DFT results

Crystal & System & Method & Remark & E$_{th}$ (thermochemical, 0 K) [eV] \\
\hline
H⁻ formation from gaseous AlH$_{3}$(NH$_{3}$) by electron-induced ion-pair dissociation, leaving AlH$_{2}$(NH$_{3}$)⁺ & - & CCSD(T)//ωB97X-D3(BJ) & not checked against measurements & 8.53 \\
electron-impact ion-pair formation from gas-phase Mo(CO)5(PF3) producing Mo(CO)4(PF3)⁻ and CO⁺ & - & r²SCAN-D4//ωB97X-D3(BJ) & not checked against measurements & 13.35 \\
gas-phase dissociative ionization e⁻ + FeCp(SiH3)(CO)2 → FeCp(SiH3)(CO)⁺ (rearranged) + CO + 2 e⁻ & - & ωB97M-V//ωB97X-D3(BJ) & not checked against measurements; the double hybrid and the other functionals disagree; a ground state's spin is unsure & 8.47 \\
the gas-phase dissociative electron attachment e⁻ + SiCl(OEt) → Si(OEt) + Cl⁻ & - & B2GP-PLYP-D3(BJ)//ωB97X-D3(BJ) & not checked against measurements & 1.08 \\
gas-phase dissociative ionization e⁻ + Si(NMe2)(OMe)2 → Si(OMe)2 + NMe2⁺ + 2 e⁻ & - & PBE0-D3(BJ)//ωB97X-D3(BJ) & not checked against measurements; a ground state's spin is unsure; the ion is taken intact, though it has a lower isomer & 10.66 \\
gas-phase ion-pair formation e⁻ + AlCl2(hfac) → AlCl(hfac)⁺ + Cl⁻ + e⁻ & hfac: hexafluoroacetylacetonato & PBE0-D3(BJ)//ωB97X-D3(BJ) & not checked against measurements & 8.29 \\
gas-phase ion-pair formation e⁻ + Pt(CO)2(NCMe) → Pt(CO)(NCMe)⁻ + CO⁺ + e⁻ & NCMe: acetonitrile & PBE0-D3(BJ)//ωB97X-D3(BJ) & not checked against measurements & 14.20 \\
gas-phase ion-pair formation e⁻ + BMe2(OSiH3) → BMe2⁺ + SiH3O⁻ + e⁻ & - & B2GP-PLYP-D3(BJ)//ωB97X-D3(BJ) & not checked against measurements & 9.22 \\
gas-phase ion-pair formation e⁻ + MoCl5(SMe) → MoCl5⁻ + SMe⁺ + e⁻ & - & B2GP-PLYP-D3(BJ)//ωB97X-D3(BJ) & not checked against measurements & 5.98 \\
gas-phase dissociative ionization e⁻ + Ga(NEtMe)3 → Ga(NEtMe)2 + NEtMe⁺ (rearranged) + 2 e⁻ & - & r²SCAN-D4//ωB97X-D3(BJ) & not checked against measurements & 8.17 \\
the gas-phase dissociative electron attachment e⁻ + CI → C⁻ + I & - & ωB97M-V//ωB97X-D3(BJ) & not checked against measurements & 1.23 \\
the gas-phase dissociative electron attachment e⁻ + TiCl3(NHMe) → TiCl2(NHMe)⁻ + Cl & - & r²SCAN-D4//ωB97X-D3(BJ) & not checked against measurements & 3.38 \\
gas-phase dissociative ionization e⁻ + Ir(acac)(C2H4) → Ir(C2H4)⁺ + acac + 2 e⁻ & acac: acetylacetonato & r²SCAN-D4//ωB97X-D3(BJ) & not checked against measurements & 11.38 \\
the gas-phase dissociative ionization e⁻ + CF3CH2I → CF3CHI + H⁺ + 2 e⁻ & parent molecule: 1,1,1-trifluoro-2-iodoethane & PBE0-D3(BJ)//ωB97X-D3(BJ) & - & 17.73 \\
gas-phase dissociative ionization e⁻ + BH2(OtBu) → BH(OtBu)⁺ + H + 2 e⁻ & - & B2GP-PLYP-D3(BJ)//ωB97X-D3(BJ) & not checked against measurements & 9.99 \\
dissociative electron attachment to gas-phase CF$_{3}$CH=CHCF$_{3}$ forming CF$_{3}$CHCHCF$_{2}$⁻ + F & parent molecule: (E)-1,1,1,4,4,4-hexafluoro-2-butene & PBE0-D3(BJ)//ωB97X-D3(BJ) & not checked against measurements & 3.14 \\
the gas-phase dissociative electron attachment e⁻ + FeCpH → FeH⁻ + Cp & - & B2GP-PLYP-D3(BJ)//ωB97X-D3(BJ) & not checked against measurements & 3.13 \\
gas-phase ion-pair formation e⁻ + EtCpH → C5H5⁻ (SMILES [C]1=CC=CC1) + C2H5⁺ + e⁻ & parent molecule: 1-ethylcyclopentadiene & PBE0-D3(BJ)//ωB97X-D3(BJ) & not checked against measurements & 11.52 \\
gas-phase ion-pair formation e⁻ + GaMe2(nPr) → GaMe(nPr)⁺ + CH3⁻ + e⁻ & - & B2GP-PLYP-D3(BJ)//ωB97X-D3(BJ) & not checked against measurements & 8.93 \\
reaction MoF(OH)(g) + e⁻ → Mo(OH)(g) + F⁻(g) & - & PBE0-D3(BJ)//ωB97X-D3(BJ) & not checked against measurements & 2.05 \\
the gas-phase ion-pair formation e⁻ + NbO2(OH) → NbO(OH)⁺ + O⁻ + e⁻ & - & ωB97M-V//ωB97X-D3(BJ) & not checked against measurements & 12.51 \\
gas-phase dissociative electron attachment e⁻ + PCl2(SMe) → PCl(SMe)⁻ + Cl & - & ωB97M-V//ωB97X-D3(BJ) & not checked against measurements & 1.58 \\
gas-phase dissociative electron attachment e⁻ + ZnH(iPr) → ZnH + iPr⁻ & - & r²SCAN-D4//ωB97X-D3(BJ) & not checked against measurements & 2.81 \\
NCO⁺ + Zr(NCO)$_{3}$ + 2e⁻ fragmentation channel of gas-phase Zr(NCO)$_{4}$ under electron impact & - & ωB97M-V//ωB97X-D3(BJ) & not checked against measurements & 16.77 \\